Calculated properties

Compound & Space group & Theory & Remark & net magnetization [μ_B/atom] \\
\hline
2H-cuprous aluminate & - & r²SCAN+U+rVV10 & - & 0.0 \\
P2-NaCoO2 & P63/mmc & DFT (r2SCAN) & - & 0.0 \\
orthorhombic Rh$_2$Sc$_3$Si$_3$ & Cmcm & DFT (r2SCAN) & - & 0.0 \\
orthorhombic CuCo$_2$Gd$_2$ & Immm & DFT (r2SCAN) & - & 2.5 \\
ν-neodymium orthoborate & - & DFT (r2SCAN) & 4f moments left out & 0.0 \\
triclinic ZnZr$_6$O & P-1 & DFT (r2SCAN) & - & 0.0 \\
orthorhombic NH$_4$CaCl$_3$ & Pmc2$_1$ & DFT (r2SCAN) & - & 0.0 \\
monoclinic Cr$_2$P$_3$O$_{11}$ & C2/c & hybrid DFT (HSE06) & - & 0.3 \\
monoclinic Ti$_5$CO$_2$N$_2$ & C2/m & DFT (r2SCAN) & - & 0.0 \\
orthorhombic W$_2$CaO$_7$ & Cmc2$_1$ & DFT (r2SCAN) & - & 0.0 \\
rhombohedral TiLi$_8$O$_6$ & R-3 & DFT (r2SCAN) & - & 0.0 \\
Ni4InSb12 & Im-3 & DFT (r2SCAN) & - & 0.0 \\
orthorhombic AgCo$_2$La$_2$ & Cmmm & DFT (r2SCAN) & - & 0.0 \\
Cd5Te4S & P3m1 & r²SCAN+rVV10 & - & 0.0 \\
orthorhombic AlCuTeSe & I2$_1$2$_1$2$_1$ & r²SCAN+rVV10 & - & 0.0 \\
triclinic Hf$_7$CeO$_{16}$ & P1 & DFT (r2SCAN) & - & 0.0 \\
tetragonal Ru$_2$MgSc$_3$ & P4/mmm & DFT (r2SCAN) & - & 0.0 \\
Ca2NiC2 & C2/c & DFT (r2SCAN) & - & 0.0 \\
Heusler GaHfPd$_2$ & - & DFT (r2SCAN) & - & 0.0 \\
rhombohedral aluminium sulfide & R-3c & DFT (r2SCAN) & - & 0.0 \\
trigonal Fe$_2$NaK$_3$O$_8$ & P-3m1 & r²SCAN+U & - & 0.0 \\
Al11O15N & P1 & DFT (r2SCAN) & - & 0.0 \\
tetragonal SnIn$_2$ZnP$_4$ & I-4 & DFT (r2SCAN) & - & 0.0 \\
tetragonal BaLi$_2$GeSe$_4$ & I-42m & r²SCAN+rVV10 & - & 0.0 \\
ZrS3 & P21/m & r²SCAN+U+rVV10 & - & 0.0 \\
Mg2GeSiN4 & Pc & hybrid DFT (HSE06) & - & 0.0 \\
Mg2GeO4 & Fd-3m & DFT (r2SCAN) & - & 0.0 \\
cubic CrErF$_6$ & Fm-3m & DFT (r2SCAN) & 4f moments left out; the magnetic order is undecided & 0.4 \\
Be2PN3 & Cmc21 & r²SCAN+rVV10 & - & 0.0 \\
rhombohedral Cr$_8$NiCu$_3$S$_{16}$ & R3m & DFT (r2SCAN) & - & 0.7 \\
monoclinic Pb$_2$SiSe$_4$ & P2$_1$/c & r²SCAN+rVV10 & - & 0.0 \\
defect chalcopyrite zinc indium telluride & - & r²SCAN+rVV10 & - & 0.0 \\